Computed values

According to DD-PBE0 on HSE06 geometries, a Hf–Hf defect pair (Hf_{Ge}–Hf_{Ge}) in hexagonal germanium dioxide (charge +1, spin 1/2, about C1 symmetry, nucleus: Ge with 4 O at 1.73 to 1.74 Å, 3.36 Å from the atom with the most spin) (remark: a lower, rearranged state exists; the sign means little, as η is near 1) has a ⁷³Ge NQCC (eQV_zz/h) of -17.0 MHz.